{"compound": "As8BeCd2Zn", "space_group": "P1", "method": "r2SCAN+rVV10", "energy of formation [eV per atom]": -0.12}